First-principles data

rev-vdW-DF2 gives CH₃C(CH)NC(CH₃)(O)O adsorbed on the Cu (111) facet a shortest bond from adsorbate C to surface Cu of 2.00 Å, a shortest bond from adsorbate N to surface Cu of 1.95 Å, a shortest bond from adsorbate O to surface Cu of 1.99 Å, a longest C-C bond length within the adsorbate of 1.52 Å, a longest C-N bond length within the adsorbate of 1.47 Å and a longest C-O bond length within the adsorbate of 1.43 Å.